{"formula": "IrSi", "sg": "Pnma", "case": "hafnium diffusion by exchange with a vacancy, on Ir's site, paired with a vacancy of Ir, axes b < a < c", "xc": "PBEsol on r2SCAN geometries", "remark": "not checked against measurements", "solute–vacancy binding energy (positive = attractive) [eV]": 0.38}
{"formula": "TiSi2", "sg": "Cmcm", "expt.": "TiSi2 (orthorhombic, Fddd): formation enthalpy = -42.9 kcal/mol", "xc": "PBEsol on r2SCAN geometries", "enthalpy of formation [eV per atom]": -0.67}
{"formula": "Al3Zr", "sg": "I4/mmm", "case": "free-standing 0.71 nm thick (110) film, D023 structure, 5 atomic layers, both faces Al-terminated", "xc": "r2SCAN", "geometry-optimised interlayer separation (layers 1 and 2 from the top) [angstrom]": 1.158, "geometry-optimised interlayer separation (layers 2 and 3 from the top) [angstrom]": 1.541, "geometry-optimised interlayer separation (layers 3 and 4 from the top) [angstrom]": 1.541}
{"formula": "(001) facet of monoclinic-phase HfO2, fluorinated to 7.6 bridging F per nm²", "case": "surface Hf atom (bonded to 4 O and 2 F, and to F of the adsorbate; 1.0 Å below the adsorbate-free surface's top heavy atom) beside intact adsorbed ClF3, coverage 0.95 per nm²", "xc": "HSE06 ΔSCF on r2SCAN+rVV10 geometries", "remark": "its lab check passed, but had no case like this; one of several forms of this termination; the surface is metastable, as it has a lower form; at best metastable, as a reacted form is lower; less sure for a transition metal in a compound", "hafnium 4f7/2 core-electron binding energy shift (ΔCEBE) from the same level in the substrate [eV]": 0.22}
{"formula": "amorphous Ga-Zn oxide (Ga:Zn = 1:2)", "case": "O atom (bonded to 1 Ga and 3 Zn at 1.88 to 2.04 Å), defect-free, quenched sample 6", "xc": "r2SCAN", "remark": "such values missed their lab check; a learned potential made the glass", "NQCC C_Q for ¹⁷O [MHz]": -2.85, "EFG asymmetry parameter η": 0.45}
{"formula": "clean TiN(100) surface", "case": "N atom (in NH2; bonded to 2 H, and to Ti of the surface) of the adsorbed product of the step NH3 → NH2* + H* (NH3 dissociates at a bond to H), coverage 0.86 per nm²", "xc": "PBEsol ΔSCF on r2SCAN+rVV10 geometries", "remark": "its lab check passed, but had no case like this; the program warned about the relaxation's electronic state; the product may have lower forms", "N 1s BE (vs. EF, one-point calibration to experiment) [eV]": 397.35, "nitrogen 1s core-electron binding energy shift (ΔCEBE) from the same level in the substrate [eV]": -0.08}
{"formula": "zinc-blende GaAs", "sg": "F-43m", "case": "interstitial Pt, charge +1, spin 1/2, about C1 symmetry, nucleus: Ga with 3 As at 2.40 to 2.57 Å and 1 Pt at 2.43 Å, 3.0 Å from the atom with the most spin", "xc": "HSE06", "remark": "the isotropic part lacks core polarization", "gallium-69 contact hyperfine constant [MHz]": 45.9, "dipolar hyperfine coupling T(⁶⁹Ga) (A∥ = A_iso + 2T) [MHz]": 6.36}
{"formula": "2H-AlN", "case": "selenium on the nitrogen site, charge 0, spin 1/2, about Cs symmetry, nucleus: Al with 4 N at 1.88 to 1.92 Å, 3.27 Å from the atom with the most spin", "xc": "PBEsol on HSE06 geometries", "aluminum-27 nuclear quadrupole coupling eQV_zz/h [MHz]": -2.24, "net spin within the atom's Voronoi cell [electrons]": 0.013}
{"formula": "monoclinic Ga2O3", "case": "complex formed by a gallium vacancy defect and zirconium on the gallium site, on the Ga site with 4 O neighbours at a mean 1.84 Å and the Ga site with 4 O neighbours at a mean 1.84 Å, net spin 1 μB at charge -1 and 0 μB at charge -2, in a metastable form at charge -1", "xc": "r2SCAN", "remark": "it has rearranged away from the named sites; one charge is never the lowest (negative U); such energies were too low in their lab check", "vertical optical emission energy, conduction band to defect, charge -1 before capture [eV]": 1.21}
{"formula": "HfSiO4", "sg": "I41/amd", "case": "Ni on Hf's site, net spin 2 μB at charge 0 and 3 μB at charge -1", "xc": "HISS", "remark": "such values missed their lab check", "vertical optical emission energy, conduction band to defect, charge 0 before capture [eV]": 0.82, "vertical photoionization energy for electron emission from charge state -1 [eV]": 8.02, "vertical PL energy, valence band hole captured by the defect at q = -1 [eV]": 0.19, "vertical optical transition energy for hole ionization at q = 0 [eV]": 7.39}
{"formula": "Si–N bond-breaking reaction between HF2⁻ and a cluster mimicking silicon nitride (Si(OH)3-NH2) under aqueous conditions", "case": "4 further explicit waters, etchant at 1 mol/L, associative path", "xc": "LC-ωPBE-D3(BJ)/SMD//B3LYP-D4", "remark": "this method missed its lab check; the change with temperature is unreliable; ωB97M-V's Si-N barriers are far below those from measured etch rates", "per-bond log10 TST rate (rate in s⁻¹) for 1 M etchant at T = 80 °C": 7.3}
{"formula": "Ge vacancy near the SiO2/Si0.75Ge0.25(001) interface (Si0.75Ge0.25 strained to Si)", "case": "2.1 Å into the Si0.75Ge0.25 from interface 1, at a site bonded to 1 Ge + 3 Si", "xc": "r2SCAN", "remark": "one site in one model; one charge is only metastable; the defect moves or rebonds away from this site; includes a wider rearrangement of the stack; its rebonding leaves an atom further out short of a bond; the same calculation in HSE06 missed its lab check", "thermodynamic charge-state transition energy (-1/-2) from the valence band top of Si0.75Ge0.25 [eV]": 0.85}
{"formula": "ZrSi2", "sg": "Cmcm", "case": "Rh migration by the interstitial mechanism, axes c < a < b", "xc": "r2SCAN", "rhodium Bader net charge in the minimum-energy state [e]": -2.10, "Rh magnetic moment in the lowest-energy configuration [μB]": 0, "relaxation volume in the lowest-energy state [Å^3]": 16.3, "closest Rh-Si contact in the lowest-energy structure [angstrom]": 2.30, "closest Rh-Zr contact in the lowest-energy structure [angstrom]": 2.96}
{"formula": "clean Pt(111)", "case": "reaction C5H5* + H* → CpH (ligand's removal by adsorbed hydrogen; following CpH → C5H5* + H*), 1.07 nm² cell", "xc": "rev-vdW-DF2//r2SCAN+rVV10", "remark": "not checked against measurements; its electronic state is in doubt", "forward activation energy [eV]": 0.84, "reverse activation energy from the adsorbed products [eV]": 0.77, "overall barrier height, largest energy difference between any state and a later, higher one, counting desorption [eV]": 2.28}
{"formula": "amorphous gallium zinc oxide with an atomic Ga:Zn ratio of 5:1", "case": "O atom (bonded to 3 Ga; 3.20 Å from the defect) at interstitial H (charge +1; as a hydroxyl; nearest metals Ga at 2.4 Å, Ga at 2.4 Å, Ga at 2.5 Å, Ga at 2.9 Å and Zn at 3.1 Å)", "xc": "r2SCAN", "remark": "such values missed their lab check; a learned potential made the glass", "NQCC C_Q for ¹⁷O [MHz]": 5.69, "EFG asymmetry parameter η": 0.41}
{"formula": "Pd_Mo in MoSi2(110) (tetragonal, Mo/Si termination, site depth 0.1 Å)", "xc": "r2SCAN+rVV10 on rescaled rev-vdW-DF2 geometries", "remark": "the same calculation in rev-vdW-DF2 missed its lab check on pure metals", "substitution energy of Pd for Mo relative to bulk Pd and bulk Mo [eV]": -0.87, "solute segregation energy (zero at the corresponding site 4.6 Å deep, negative where this site is more stable) [eV]": -3.23}
{"formula": "hcp Ru(0001) / N-terminated NaCl-structure TaN(111) / hcp Ru(0001) heterostructure, the TaN being 7 atomic planes thick", "case": "listed from the bottom up, matched at 4:3:4 surface cells, strained by up to 0.3%, each crystal's close-packed rows turned from the last one's by 30° then 30°", "xc": "RPBE", "remark": "the same calculation in r2SCAN missed its lab check; an idealized interface; a layer is distorted or partly rebuilt; counted to the lower form of the bare face", "work of adhesion Wad between the bottom Ru layer and the TaN [J/m2]": 1.17, "adhesion energy between the TaN and the upper Ru [J/m2]": 1.17}
{"formula": "Ir(111), with a quarter layer of O in fcc hollows (2×2)", "case": "surface Ir atom (bonded to 9 Ir, and to C and Cr of the adsorbate; 1.2 Å below the adsorbate-free surface's top heavy atom) beside reacted Cr(CO)6 (split into C4CrO4 (on Ir), CO2 (with O from the slab, with no bond to the surface) and CO (on Ir)), coverage 0.98 per nm²", "xc": "PBEsol ΔSCF on r2SCAN+rVV10 geometries", "remark": "its lab check passed, but had no case like this; other products may be lower", "Ir 4f7/2 BE (vs. EF, one-point calibration to experiment) [eV]": 60.73, "iridium 4f7/2 core-electron binding energy shift (ΔCEBE) from the same level in the substrate [eV]": -0.07}
{"formula": "Zn-on-Hf substitutional defect near the amorphous HfO2/amorphous InGaZnO4 heterointerface", "case": "2.6 Å into the amorphous HfO2 from interface 2, at a site bonded to 6 O", "xc": "HSE06", "remark": "one site in one model; includes a wider rearrangement of the stack; this method missed its lab check", "Hubbard U of the defect level, U_eff, with q = -1 as the middle charge state [eV]": -0.55}
{"formula": "a-InGaZnO4 with OH coverage of 6.9 nm⁻²", "case": "N atom (in C12H33HfN4; bonded to 2 C and Hf; one of 2 alike) of reacted Hf(NEtMe)4 (turned into C12H33HfN4 (with H from the slab, on Ga and O)), coverage 0.43 per nm²", "xc": "r2SCAN ΔSCF on r2SCAN+rVV10 geometries", "remark": "its lab check passed, but had no case like this; one small patch, and a learned potential made the glass; the surface is metastable, as it has a lower form; other products may be lower", "N 1s binding energy (referenced to the vacuum level of the adsorbate-free surface, calibrated to one measured line) [eV]": 402.05}
{"formula": "c-In2O3", "case": "ruthenium on the indium site, on the In site with 6 O neighbours at a mean 2.18 Å, net spin 2 μB at charge +1 and 1 μB at charge 0", "xc": "HSE06 + one-dimensional multiphonon theory", "remark": "the carrier changes its orbital on the way; a real capture probably passes through an excited state; the host also self-traps holes; from an extrapolated curve; other routes probably dominate; such values missed their lab check badly, and real capture can be far faster", "hole trapping cross-section at 300 K, direct multiphonon mechanism, trap charge 0 before capture [cm²]": 8.9e-24, "hole trapping cross-section at 450 K, direct multiphonon mechanism, trap charge 0 before capture [cm²]": 1.4e-22, "Cp (300 K, direct multiphonon capture, defect charge q = 0 before capture) [cm³/s]": 4.7e-17, "activation energy of the hole capture cross section near 300 K for charge state 0 [eV]": 0.15}
{"formula": "wurtzite ZnO", "sg": "P63mc", "case": "N on O's site next to S on O's site, charge 0, spin 1/2, about Cs symmetry, nucleus: O with 4 Zn at 1.97 to 1.99 Å, 3.13 Å from the atom with the most spin, mean of 2 alike", "xc": "r2SCAN on HSE06 geometries", "remark": "in a test radical the isotropic part was over 25% off the all-electron value", "isotropic hyperfine parameter a for ¹⁷O [MHz]": -9.94, "¹⁷O dipolar hyperfine coupling T (A∥ = a_iso + 2T) [MHz]": -5.51}
{"formula": "ScF3(100) surface at a six-coordinate site", "case": "ligand transfer F* + HCl → Cl* + HF, which hands Cl to a top Sc atom (originally bonded to 6 F), 1.62 nm² cell", "xc": "HSE06-D3(BJ)//r2SCAN+rVV10", "remark": "not checked against measurements", "energy of the most stable bound configuration located relative to reactants at infinite separation [eV]": -1.17, "E(separated products) − E(most strongly bound state found) [eV]": 1.25}
{"formula": "monoclinic O2Zr", "case": "complex formed by tantalum on the zirconium site and scandium on the zirconium site, charge -1, spin 1/2, about C1 symmetry, nucleus: O with 1 Ta at 2.02 Å and 2 Zr at 2.09 to 2.15 Å, 2.02 Å from the atom with the most spin", "xc": "PBEsol on HSE06 geometries", "isotropic hyperfine parameter a for ¹⁷O [MHz]": 3.31, "¹⁷O dipolar hyperfine coupling T (A∥ = a_iso + 2T) [MHz]": -1.94, "¹⁷O quadrupole coupling constant [MHz]": -1.39, "net spin within the atom's Voronoi cell [electrons]": 0.027}